Simulation summary

monoclinic AlAsFeMn in P21 (+2% uniaxial strain parallel to [100]) was studied in PBE, where its density of states within about 0.2 eV of the Fermi level equals 0.606 states/eV per atom, its spin polarisation near the Fermi level equals -60.45 % and its largest spin moment on one atom equals 1.982 μB.

Within PET-OMat-S (machine-learned potential), cubic AgNi2Te4 in Fd-3m is found to have a formation energy of -0.16 eV/atom.

Within WC, tetragonal Co2HfSi2 in I4/mmm is found to have a density of states within about 0.2 eV of the Fermi level of 0.523 states/eV per atom.

Within r2SCAN, trigonal ordered In0.75Sc0.25N in P3m1 (using the In3AlN4 cell parameters) is found to have an elastic Debye temperature of 378.9 K.